{"formula": "hexagonal La3FeGa5", "sg": "P-62m", "xc": "r2SCAN", "calculated VBM–CBM gap [eV]": 0.00}
{"formula": "Ba3Al2Ge4", "sg": "C2/m", "xc": "HSE06", "calculated VBM–CBM gap [eV]": 0.00}